Computed values

Sr3CaAl8 [R3m], K substituting for Sr (next to 12 Al, 3 Ca and 1 Sr), 1 in 12 / HISS / electronic density of states near the Fermi level (within about 0.4 eV) 0.436 states/eV per atom
Hf4IrAu [P4/mmm] / PBEsol / average volume per atom 19.1 A^3/atom
HfGa2-type TiAl2, Mn atom occupying an Al lattice site (MnAl) (next to 8 Al and 4 Ti), 1 of 16 replaced / r²SCAN / electronic density of states near the Fermi level (within about 0.4 eV) 0.470 states/eV per atom / spin polarization near EF -6.37 % / M_tot per cell 3.027 μ_B / largest local spin magnetic moment μ_spin 3.477 μ_B
BeCdZn2S4 [Cm], N atom occupying a S lattice site (NS) (site 2 of 8), 3.12% N-doped / MS1 / calculated largest spacing between adjacent energy levels near the Fermi level 2.484 eV / calculated highest occupied to lowest unoccupied eigenvalue gap 0.000 eV
Ca4MgGa3 [P4/mmm], neutral Ga vacancy (site 2 of 3), 32-atom cell / HSE06 / electronic density of states near the Fermi level (within about 0.4 eV) 0.410 states/eV per atom
ZrTi2SnS8 [P3m1], As atom occupying a S lattice site (AsS) (site 2 of 8), 1 of 24 replaced / HSE06+D3(BJ) (remark: doubtful: it includes the strain energy of another functional's geometry) / ΔE_sub 3.20 eV
Zr4Co3NiBi4 [P-43m] / MACE-MPA-0 (machine-learned potential) / E_form -0.40 eV atom⁻¹
LaPt4Si [Cmmm] / PBEsol / electronic density of states near the Fermi level (within about 0.4 eV) 0.413 states/eV per atom
ordered InAs0.25Sb0.75 [I-42m] / AM05 / calculated highest occupied to lowest unoccupied eigenvalue gap 0.000 eV
Hg2Zn4S3Se3 [P1], P atom occupying a S lattice site (PS) (site 2 of 3), 1 of 6 replaced / PET-OMAD-S (machine-learned potential) / ΔE_sub 1.45 eV
FeCl3 (iron(III) chloride) [P1], Te atom occupying a Cl lattice site (TeCl) (site 3 of 6), 1 of 24 replaced / HSEsol / calculated largest spacing between adjacent energy levels near the Fermi level 0.979 eV / calculated highest occupied to lowest unoccupied eigenvalue gap 0.930 eV / M_tot per cell 1 μ_B / largest local spin magnetic moment μ_spin 3.954 μ_B
Tl6SI4 [P4/mnc], Br atom occupying an I lattice site (BrI), 1 of 16 replaced / HSE06 / calculated largest spacing between adjacent energy levels near the Fermi level 2.247 eV / calculated highest occupied to lowest unoccupied eigenvalue gap 2.247 eV [lab value: undoped Tl6SI4 (P4/mnc): band gap = 2.1 eV]
Sr2MgSb2 [Cmc21], (110) surface, 9.2 Å film / PET-MAD-S 1.6 (machine-learned potential) / surface energy per unit area 0.85 J/m²
Ti6RuCu5 [Cm], neutral Ru-on-Cu antisite defect (RuCu) (site 3 of 3), 36-atom simulation cell / PBEsol / electronic density of states near the Fermi level (within about 0.4 eV) 0.819 states/eV per atom
Y2Rh2Au [P4/mbm], (100) surface, 7.1 Å film / r²SCAN / electronic density of states near the Fermi level (within about 0.2 eV) 0.602 states/eV per atom
In2Al3P2As3(100) surface [C2], film thickness 4.5 Å / TM / calculated direct band gap 0.607 eV